1. gas-phase reaction TiCl3(OiPr) → TiCl3(OH) + propene: transition-state theory on r2SCAN-D4//PBE0-D3(BJ) (remark: not checked against measurements) log10 of the first-order rate coefficient at the high-pressure limit, in s⁻¹, at 200 °C -7.3, log10 of the first-order rate coefficient at the high-pressure limit, in s⁻¹, at 300 °C -3.6, log10 of the first-order rate coefficient at the high-pressure limit, in s⁻¹, at 400 °C -0.9
2. gas-phase reaction Si(NMe2)3(O2CH) → SiH(NMe2)3 + CO2: transition-state theory on r2SCAN-D4//PBE0-D3(BJ) (remark: not checked against measurements) log10 of the first-order rate coefficient at the high-pressure limit, in s⁻¹, at 200 °C -10.0, log10 of the first-order rate coefficient at the high-pressure limit, in s⁻¹, at 300 °C -6.0, log10 of the first-order rate coefficient at the high-pressure limit, in s⁻¹, at 400 °C -3.2
3. gas-phase reaction LuEt3 → LuHEt2 + C2H4: transition-state theory on ωB97M(2)//PBE0-D3(BJ) (remark: not checked against measurements; the saddle lies below the separated products) log10 of the first-order rate coefficient at the high-pressure limit, in s⁻¹, at 200 °C 3.8, log10 of the first-order rate coefficient at the high-pressure limit, in s⁻¹, at 300 °C 5.4, log10 of the first-order rate coefficient at the high-pressure limit, in s⁻¹, at 400 °C 6.5
4. gas-phase reaction AsH2(SH) → AsH + H2S: transition-state theory on ωB97M-V//PBE0-D3(BJ) (remark: not checked against measurements; the products need a change of spin) log10 of the first-order rate coefficient at the high-pressure limit, in s⁻¹, at 200 °C -8.4, log10 of the first-order rate coefficient at the high-pressure limit, in s⁻¹, at 300 °C -4.6, log10 of the first-order rate coefficient at the high-pressure limit, in s⁻¹, at 400 °C -1.8
5. gas-phase reaction ZnHBr → Zn + HBr: transition-state theory on r2SCAN-D4//PBE0-D3(BJ) (remark: not checked against measurements; the program warned about an electronic state) log10 of the first-order rate coefficient at the high-pressure limit, in s⁻¹, at 200 °C -14.3, log10 of the first-order rate coefficient at the high-pressure limit, in s⁻¹, at 300 °C -9.3, log10 of the first-order rate coefficient at the high-pressure limit, in s⁻¹, at 400 °C -5.8
6. gas-phase reaction Zn(OMe)2 → ZnH(OMe) + HCHO: transition-state theory on PBE0-D3(BJ) (remark: not checked against measurements) log10 of the first-order rate coefficient at the high-pressure limit, in s⁻¹, at 200 °C -4.3, log10 of the first-order rate coefficient at the high-pressure limit, in s⁻¹, at 300 °C -1.2, log10 of the first-order rate coefficient at the high-pressure limit, in s⁻¹, at 400 °C 0.9
7. gas-phase reaction Zr(NHEt)(NMe2)3 → Zr(NH2)(NMe2)3 + C2H4: transition-state theory on r2SCAN-D4//PBE0-D3(BJ) (remark: not checked against measurements) log10 of the first-order rate coefficient at the high-pressure limit, in s⁻¹, at 200 °C -15.6, log10 of the first-order rate coefficient at the high-pressure limit, in s⁻¹, at 300 °C -10.6, log10 of the first-order rate coefficient at the high-pressure limit, in s⁻¹, at 400 °C -7.0
8. the gas-phase reaction Pb(OtBu)2 → Pb(OH)(OtBu) + Me2C=CH2: transition-state theory on r2SCAN-D4//PBE0-D3(BJ) (remark: not checked against measurements) log10 of the first-order rate coefficient at the high-pressure limit, in s⁻¹, at 200 °C -10.7, log10 of the first-order rate coefficient at the high-pressure limit, in s⁻¹, at 300 °C -6.5, log10 of the first-order rate coefficient at the high-pressure limit, in s⁻¹, at 400 °C -3.4
9. the gas-phase reaction GaCl2(NHMe) → GaHCl2 + HN=CH2: transition-state theory on ωB97M(2)//PBE0-D3(BJ) (remark: not checked against measurements) log10 of the first-order rate coefficient at the high-pressure limit, in s⁻¹, at 200 °C -8.3, log10 of the first-order rate coefficient at the high-pressure limit, in s⁻¹, at 300 °C -4.6, log10 of the first-order rate coefficient at the high-pressure limit, in s⁻¹, at 400 °C -2.0
10. gas-phase reaction AlH2(NHtBu) → AlH2(NH2) + Me2C=CH2: transition-state theory on ωB97M-V//PBE0-D3(BJ) (remark: not checked against measurements) log10 of the first-order rate coefficient at the high-pressure limit, in s⁻¹, at 200 °C -21.0, log10 of the first-order rate coefficient at the high-pressure limit, in s⁻¹, at 300 °C -14.9, log10 of the first-order rate coefficient at the high-pressure limit, in s⁻¹, at 400 °C -10.7
11. the gas-phase reaction ZnMe(OEt) → ZnHMe + MeCHO: transition-state theory on ωB97M(2)//PBE0-D3(BJ) (remark: not checked against measurements) log10 of the first-order rate coefficient at the high-pressure limit, in s⁻¹, at 200 °C -3.3, log10 of the first-order rate coefficient at the high-pressure limit, in s⁻¹, at 300 °C -0.4, log10 of the first-order rate coefficient at the high-pressure limit, in s⁻¹, at 400 °C 1.7
12. gas-phase reaction Zn(NEtMe)2 → Zn(NHMe)(NEtMe) + C2H4: transition-state theory on ωB97M-V//PBE0-D3(BJ) (remark: not checked against measurements) log10 of the first-order rate coefficient at the high-pressure limit, in s⁻¹, at 200 °C -16.4, log10 of the first-order rate coefficient at the high-pressure limit, in s⁻¹, at 300 °C -11.1, log10 of the first-order rate coefficient at the high-pressure limit, in s⁻¹, at 400 °C -7.4
13. gas-phase reaction Ti(NiPr2)(OMe)3 → Ti(NHiPr)(OMe)3 + propene: transition-state theory on r2SCAN-D4//PBE0-D3(BJ) (remark: not checked against measurements) log10 of the first-order rate coefficient at the high-pressure limit, in s⁻¹, at 200 °C -16.8, log10 of the first-order rate coefficient at the high-pressure limit, in s⁻¹, at 300 °C -11.6, log10 of the first-order rate coefficient at the high-pressure limit, in s⁻¹, at 400 °C -7.9
14. the gas-phase reaction AlH2(NEtMe) → AlH + HNEtMe: transition-state theory on ωB97M-V//PBE0-D3(BJ) (remark: not checked against measurements; the program warned about an electronic state) log10 of the first-order rate coefficient at the high-pressure limit, in s⁻¹, at 200 °C -18.7, log10 of the first-order rate coefficient at the high-pressure limit, in s⁻¹, at 300 °C -13.1, log10 of the first-order rate coefficient at the high-pressure limit, in s⁻¹, at 400 °C -9.2
15. gas-phase reaction Si(NEtMe)(OMe)3 → SiH(OMe)3 + MeN=CHMe: transition-state theory on ωB97M-V//PBE0-D3(BJ) (remark: not checked against measurements) log10 of the first-order rate coefficient at the high-pressure limit, in s⁻¹, at 200 °C -21.1, log10 of the first-order rate coefficient at the high-pressure limit, in s⁻¹, at 300 °C -15.1, log10 of the first-order rate coefficient at the high-pressure limit, in s⁻¹, at 400 °C -10.9
16. gas-phase reaction SiHMe(OEt)2 → Si(OEt)2 + CH4: transition-state theory on ωB97M-V//PBE0-D3(BJ) (remark: not checked against measurements) log10 of the first-order rate coefficient at the high-pressure limit, in s⁻¹, at 200 °C -26.6, log10 of the first-order rate coefficient at the high-pressure limit, in s⁻¹, at 300 °C -19.6, log10 of the first-order rate coefficient at the high-pressure limit, in s⁻¹, at 400 °C -14.7